Simulation summary

compound & case & theory & remark & isotropic H-1 hyperfine coupling of the atom with the most spin (charge state 0) [MHz] \\
\hline
interstitial H near the interface of amorphous HfO2 on monolayer WSe2 & 5.3 Å into the amorphous HfO2 from interface 1, bonded to 1 O at charge +1, bonded to 3 Hf at charge -1 & HSE06+D3(BJ) & one site in one model; this method missed its lab check & 1269.9 \\
extra H atom at an interstitial site near the amorphous HfO2/amorphous In2O3 interface & 3.4 Å from interface 1 in a-HfO2, bonded to 1 O for q = +1 and to 2 Hf for q = -1 & HSE06 & one site in one model; this method missed its lab check & 1285.3 \\